(CH4)(S8) (P4/n, #85), P incorporated on the S sublattice | the study of a defect (r2SCAN+rVV10, along one configuration coordinate) | room-temperature width of the acceptor's emission band 0.20 eV | defect's Huang-Rhys factor 3.2